DFT results

According to r2SCAN+rVV10, Pm-3m RbCaF3(100) on P4/nmm LaSF(001) has a work of separation of 0.623 J/m², a shortest distance across of 2.39 Å and an interface dipole of -3.27 eV.